Calculated properties

hydroxylated monoclinic HfO2(001), with 7.6 bridging OH per nm², O atom (in C7H12HfNO; bonded to H and Hf, and to Hf of the surface) of the adsorbed product of the step O-Hf(C5H5)(NMe2)2* + H2O → O-Hf(C5H5)(NMe2)(OH)* + HNMe2 (earlier: HfCp(NMe2)3 binds at O-H and loses NMe2 as HNMe2), coverage 0.95 per nm²; r2SCAN+rVV10 (remark: the product may have lower forms); oxygen–hydrogen bond length 0.96 Å; oxygen–hafnium bond length 2.15 Å; r(O_ads–Hf_surf) 2.25 Å; height z (z = 0 at the top heavy atom of the adsorbate-free surface) 0.8 Å